Al2Ga2P2BiSb (space group Pmm2) was studied in vdW-DF3-opt1, where its near-Fermi-level density of states (DOS, window half-width ≈ 0.2 eV) equals 0.028 states/eV per atom.

Ag10InSn (space group C2/m) was studied in r²SCAN, where its unit cell dimension a equals 8.493 Å, its b lattice parameter equals 8.479 Å, its c equals 6.408 Å, its crystal density equals 10.01 g/cm³, its average nearest-neighbor distance equals 2.899 Å and its angle β between the conventional lattice vectors a and c equals 109.3 degrees.

Al3Rh (space group Pm-3n) was studied in GGA-PBEsol, where its cell volume per atom equals 14.4 Å³ per atom.

Within optB88-vdW, RhIrSr2N2 (space group Pmmm) (remark: doubtful: it includes the strain energy of another functional's geometry) is found to have an enthalpy of formation of -0.75 eV atom⁻¹.

Ti2CrFe (space group Fm-3m) was studied in r²SCAN (remark: doubtful), where its enthalpy of formation equals -0.05 eV atom⁻¹.

SnCoCl5F (space group P1) (1 GPa) was studied in HISS, where its theoretical bandgap energy equals 4.37 eV.

NaCa2TaO5 (space group Immm) was studied in HSE, where its B_0 equals 119 GPa.

Within HSE, SnSi7 (space group R3m) (at the lattice parameters of GeSi7) (remark: doubtful) is found to have a theoretical bandgap energy of 0.22 eV.